First-principles data

With HSE, we obtain for substitutional Na on the Ba site (NaBa) in cubic barium difluoride (space group Fm-3m) (remark: further charges may be stable) a (0/-1) CTL above the VBM of 1.49 eV and a (0/-1) CTL below the CBM of 7.28 eV.
With r²SCAN, we obtain for Y on Ca's site next to interstitial F in CaF2 (space group Fm-3m) (remark: the host may rearrange around Y_Ca–F_i(-1)) a binding energy of the complex for Y_Ca× + F_i′ -> (Y_Ca–F_i)′ (energy released on pairing) of 0.35 eV.
With r²SCAN, we obtain for the (10-10) surface of RuIr2 (space group P-3m1) (ending in half a plane of Ru over Ir) a surface energy σ of 3.14 J/m^2.
Calculations on the (10-10) surface of EuAu3(CN)6·3H2O (space group P63/mcm) (ending in half a plane of Au over 2 H) with r²SCAN+rVV10 yield an outward relaxation of surface Au atoms relative to the slab center of -0.95 Å.